| Crystal | Symmetry | Case | Functional | Mean outward NN displacement Δr around the defect [Å] | Maximum displacement of a host atom from its unrelaxed position [Å] |
|---|---|---|---|---|---|
| SrPdAg4 | F-43m | neutral Ag vacancy, 24-atom cell | DFT-r2SCAN | 0.015 | 0.241 |
| Heusler GaMnCo2 | - | neutral missing cobalt atom, periodic cell with 32 atoms | DFT-PBEsol | -0.092 | 0.120 |